When SrCu2Sb2 (P4/nmm) is calculated with GGA-PBEsol, the volume is 21.7 Å³ per atom. When Co3Al4 (Cm) is calculated with DFT-LDA, the density of states within about 0.2 eV of the Fermi level is 0.638 states/eV per atom. We ran GGA-PBE on a (1 1 0)-oriented Cu<sub>4</sub>OSe surface (P-43m) (film 6.6 angstroms in thickness) and found that its ionization potential is 5.13 eV. We ran r²SCAN on Ni<sub>2</sub>CuIn (P-6m2) and found that its density of states within about 0.4 eV of the Fermi level is 0.707 states/eV per atom. When a neutral Se monovacancy (VSe) in spinel ZnCr<sub>2</sub>Se<sub>4</sub> (relative to the pure elements, supercell of 28 atoms) is calculated with r²SCAN, the defect formation energy is 3.15 eV. We ran GGA-PBE on the (010) surface of HfZrO4 (Pmmn) (3.6 Å film) (remark: doubtful: it includes the strain energy of another functional's geometry) and found that its surface energy is 0.88 J/m². We ran RPBE on a (0 0 1)-oriented orthorhombic platinum monosilicide surface (Pnma) (film 11.9 angstroms in thickness) (remark: doubtful: it includes the strain energy of another functional's geometry) and found that its surface energy is 1.25 J/m². When the (11-20) face of copper indium oxide (CuInO<sub>2</sub>) (R3m) (film 7.0 angstroms in thickness) is calculated with GGA-PBE, the mean distance to the nearest neighbour is 1.971 Å, the distance between the film's outermost nuclei is 5.424 Å and the shortest distance between two atoms is 1.827 Å. We ran MACE-MPA-0 (machine-learned potential) on Mg<sub>2</sub>ZnO<sub>3</sub> (C2/m) and found that its volume is 9.8 Å³ per atom. When an atomically thin sheet of α-stannous oxide (number of layers: 3) is calculated with PBE+D3(BJ), the mean distance to the nearest neighbour is 2.237 Å, the height between the outermost atoms is 11.91 Å and the mean spacing of the layers is 4.783 Å. When S substituting for N (site 2 of 2) in ScAl5N6 (C2/m) (1 in 18) is calculated with WC, the calculated widest gap near the Fermi level is 2.587 eV and the calculated gap between filled and empty levels is 0.000 eV. We ran PBE+D3(BJ) on ZnCdAs4 (F222) and found that its calculated band gap is 0.55 eV. We ran GGA-PBEsol on TiGeSi<sub>2</sub>N<sub>4</sub>O<sub>2</sub> (P1) and found that its energy of formation is -1.50 eV per atom. When a neutral As-on-Ga antisite (AsGa) in Ga<sub>4</sub>As<sub>3</sub>N (P-43m) (relative to the pure elements, supercell of 32 atoms) is calculated with GGA-PBEsol (remark: doubtful: it includes the strain energy of another functional's geometry), the defect formation energy is 1.00 eV. We ran GGA-PBEsol on Be<sub>2</sub>BiI (P3m1) and found that its volume is 25.5 Å³ per atom. When a neutral Lu monovacancy (VLu) in AuBe5-type LuCu<sub>5</sub> (simulation box of 24 atoms) is calculated with r²SCAN, the density of states within about 0.4 eV of the Fermi level is 0.435 states/eV per atom.